| formula | symmetry | system | experiment | functional | result |
|---|---|---|---|---|---|
| SrAg2Ga | R-3m | Ca substituting for Sr, 25% Ca | - | DFT (r2SCAN) | unit cell dimension a 4.565 Å; unit-cell edge length c 15.91 Å; average bond length at the dopant site (14 nearest neighbors) 3.487 Å; ΔV$_{atom}$/V$_{atom}$ -2.062 % |
| B$_{2}$Te$_{5}$ | #87 | As-on-Te substitution (4-fold site), 1 in 20 | - | DFT-PBE | unit cell dimension a 7.897 Å; unit-cell edge length c 6.153 Å; average bond length at the dopant site (4 nearest neighbors) 2.936 Å; ΔV$_{atom}$/V$_{atom}$ -2.402 % |
| fcc Au | - | - | a = 4.078 Å (fcc, 298 K) | DFT (LDA) | unit cell dimension a 4.045 Å |
| ordered W$_{0.5}$Mo$_{0.5}$S$_{2}$ | #187 | Cl-on-S substitution (next to 3 Mo), 2.78% Cl | - | r2SCAN+D3(BJ) | unit cell dimension a 3.173 Å; unit-cell edge length c 12.34 Å; average bond length at the dopant site (3 nearest neighbors) 2.500 Å; ΔV$_{atom}$/V$_{atom}$ 0.126 % |
| Zr$_{2}$AlN MAX phase | - | - | - | DFT-PBE | unit cell dimension a 3.253 Å; unit-cell edge length c 14.40 Å |
| Hf$_{4}$AgCu | #12 | - | - | DFT-PBEsol | unit cell dimension a 11.78 Å; unit cell dimension b 3.173 Å; unit-cell edge length c 6.366 Å; density 12.83 g/cc; ⟨d$_{NN}$⟩ 2.870 Å; angle between the a and c axes of the conventional cell 105.6 degrees |
| C54-TiSi$_{2}$ | - | Ta-on-Ti substitution, under -3% of biaxial strain in the (010) plane, 1 in 12 | - | DFT-PBE | unit cell dimension a 4.663 Å; unit cell dimension b 8.302 Å; unit-cell edge length c 8.327 Å; average bond length at the dopant site (10 nearest neighbors) 2.662 Å; ΔV$_{atom}$/V$_{atom}$ 0.173 % |
| alpha-quartz SiO$_{2}$ | - | - | a = 4.9, c = 5.39 Å (quartz), density = 2.65 g/cm³ (β-quartz (low-temperature form, trigonal), 293 K) | DFT-PBEsol | unit cell dimension a 4.948 Å; unit-cell edge length c 5.441 Å; density 2.595 g/cc; ⟨d$_{NN}$⟩ 1.621 Å; shortest interatomic distance 1.621 Å |